Calculated properties

Calculations on PtTe [P4₂/mmc, #131] with HSE06 yield a near-Fermi-level density of states (DOS, window half-width ≈ 0.2 eV) of 0.034 states/eV per atom.
With HSE03, we obtain for the (101̄0) surface plane of ScRhAs [P6̄2m, #189] (d_slab = 5.7 Å) a workfunction of 3.62 eV.
Calculations on Co10Ni5Pt [Immm] with N12 (remark: doubtful: it includes the strain energy of another functional's geometry) yield an E_form of 0.00 eV per atom.
Calculations on TiAl₂ [Cmmm, #65] with LDA yield a near-Fermi-level density of states (DOS, window half-width ≈ 0.4 eV) of 0.480 states/eV per atom.
Calculations on the (001) surface plane of CsBr₃ [Pnma, #62] (d_slab = 14.3 Å) with HSE06 yield a calculated band gap Eg of 3.55 eV.
Calculations on Sr substituting for La in Na2LaBiTe4 [P2/m] (1 in 4) with r2SCAN yield a ΔE_sub of 1.65 eV.
Calculations on a neutral Rh-on-Ga antisite (RhGa) (next to 3 Pd, 2 Rh and 6 Ti) in Ti₂RhPdGa₂ [P6̄m2, #187] (36-atom supercell, elemental reference states) with PET-OMat-S (machine-learned potential) yield an energy of formation of 0.61 eV.
Calculations on the (100) surface plane of Ca₂CuF₈ [C2/m, #12] (d_slab = 13.3 Å) with r2SCAN yield a maximum local spin moment of 0.651 Bohr magnetons.